DFT results

At the SevenNet-0 (machine-learned potential) level, the (100) HgAg2GeSe4 surface [No. 121] (thickness t = 11.8 Å) shows a surface energy per unit area of 0.3 J/m².